a Ga vacancy near the interface of Si3N4 on the polar faces of Al0.25Ga0.75N, 3.2 Å into the Al0.25Ga0.75N from interface 1, the metal face, (0001), of Al0.25Ga0.75N against Si3N4 / TASK (remark: one site in one model; the defect moves or rebonds away from this site; the same calculation in HSE06 missed its lab check) / transition level above valence band of Al0.25Ga0.75N (+3/0): 0.24 eV
aluminum vacancy near the Al$_{2}$O$_{3}$/Al$_{0.25}$Ga$_{0.75}$N(0001) interface, 3.4 Å into the Al0.25Ga0.75N from interface 1, the Ga face, (0001), of Al0.25Ga0.75N against Al2O3, at a site bonded to 4 N / HSE06 hybrid DFT (remark: one site in one model; a broken-symmetry spin state; this method missed its lab check) / transition level above valence band of Al0.25Ga0.75N (+1/0): 0.85 eV / transition level below conduction band of Al0.25Ga0.75N (+1/0): 2.87 eV / transition level above valence band of amorphous Al2O3 (+1/0): 1.06 eV / transition level below conduction band of amorphous Al2O3 (+1/0): 4.38 eV